First-principles data

Task: estimate the r2SCAN+U+rVV10 result for ordered Cs₁.₅K₀.₅MnBr₄ [P3̄m1, trigonal].
Answer: formation energy per atom -1.68 eV/atom

Task: estimate the r2SCAN+rVV10 result for Rb₂SnTe₅ [I4/mcm, tetragonal].
Answer: formation energy per atom -0.66 eV/atom

Task: estimate the r2SCAN+rVV10 result for PHF₂ [P2₁2₁2₁, orthorhombic].
Answer: formation energy per atom -1.58 eV/atom

Task: estimate the r2SCAN result for Ba₃Zn₃Bi [P6₃/m, hexagonal].
Answer: formation energy per atom -0.49 eV/atom

Q: What does r2SCAN give for SrCuMn₂Se₄ [Cmcm, orthorhombic]?
A: The formation energy per atom is -1.04 eV/atom.

Task: estimate the r2SCAN+U result for LiMn(CO₃)(SO₄) [P2₁, monoclinic].
Answer: formation energy per atom -1.77 eV/atom

Q: What does r2SCAN give for Li₄PbRhO₆ [C2, monoclinic]?
A: The formation energy per atom is -1.58 eV/atom.

Q: What does r2SCAN give for Y₂CuSe [Cmcm, orthorhombic]?
A: The formation energy per atom is -1.14 eV/atom.

Task: estimate the r2SCAN result for Hf₂ZrTiN [P4/mmm, tetragonal].
Answer: formation energy per atom -0.76 eV/atom

Q: What does r2SCAN+rVV10 give for Zn2SnCl6 [C2/c]?
A: The formation energy per atom is -1.32 eV/atom.

Task: estimate the r2SCAN result for Mg₅PdPt₄ [P4/mmm, tetragonal].
Answer: formation energy per atom -0.88 eV/atom

Task: estimate the r2SCAN+U result for Sr₃Mn₂IrO₉ [P3̄m1, trigonal].
Answer: formation energy per atom -2.32 eV/atom

Q: What does r2SCAN+rVV10 give for C₁₆H₂₁NO₂ [P2₁, monoclinic]?
A: The formation energy per atom is -0.18 eV/atom.

Task: estimate the r2SCAN result for Y₃Fe₂Ga₉ [Immm, orthorhombic].
Answer: formation energy per atom -0.50 eV/atom

Q: What does r2SCAN give for La2Rh4GaAs3 [P-4m2]?
A: The formation energy per atom is -1.04 eV/atom.

Q: What does r2SCAN give for Ca₂Pd₇GaP₃ [I4̄m2, tetragonal]?
A: The formation energy per atom is -0.86 eV/atom.

Task: estimate the r2SCAN result for YZr₂NiCu₂Al₃ [Amm2, orthorhombic].
Answer: formation energy per atom -0.53 eV/atom

Q: What does r2SCAN give for LaTaIr₂Al [I4̄m2, tetragonal]?
A: The formation energy per atom is -0.82 eV/atom.

Task: estimate the r2SCAN+U result for Li4CoTiO6 [C2].
Answer: formation energy per atom -2.26 eV/atom

Task: estimate the r2SCAN result for ScPtSn [P6̄2m, hexagonal].
Answer: formation energy per atom -1.07 eV/atom

Task: estimate the r2SCAN result for NaTl₄Np₃O₁₂ [Im3̄m, cubic].
Answer: formation energy per atom -2.27 eV/atom

Task: estimate the r2SCAN result for Cu₆AuGe₂ [Immm, orthorhombic].
Answer: formation energy per atom 0.10 eV/atom

Q: What does r2SCAN+rVV10 give for Cs₄Re₆Se₁₃ [C2/c, monoclinic]?
A: The formation energy per atom is -0.79 eV/atom.

Q: What does r2SCAN give for ZrMn₃Pd₁₂ [P4/mmm, tetragonal]?
A: The formation energy per atom is -0.49 eV/atom.